DFT results

Calculations on the (011̄1) Pd₇Bi₈ surface (space group P3̄m1, No. 164) with r²SCAN+rVV10 yield a specific surface energy of 0.94 J/m2. With r²SCAN+rVV10, we obtain for the (102) Sr₂PaN₃ surface (space group Fddd, No. 70) a specific surface energy of 1.09 J/m2. With r2SCAN, we obtain for the (100) KBaScMoO₆ surface (space group F4̄3m, No. 216) a specific surface energy of 1.04 J/m2. Calculations on the (0001) Cu₂S₃ surface (space group P3̄m1, No. 164) with r2SCAN (remark: perhaps lowered by a distortion) yield a specific surface energy of 0.13 J/m2.